Computed values

Q: What does rev-vdW-DF2 give for H adatom on mixed-terminated (Ru/Si) CsCl-type RuSi(110) in the presence of 10.3 adsorbed F per nm² (0.97 nm² of surface per periodic cell) (remark: the surface itself rearranges; the layer rearranges into a lower form than its reference; an adsorbed state may be short-lived; the layer has a lower arrangement that the search missed; the search may have missed a lower arrangement of the layer; may include a further rebuilding of the surface; the layer is metastable)?
A: The shortest bond from adsorbate H to surface Ru is 1.68 Å and the shortest bond from adsorbate H to surface Si is 1.80 Å.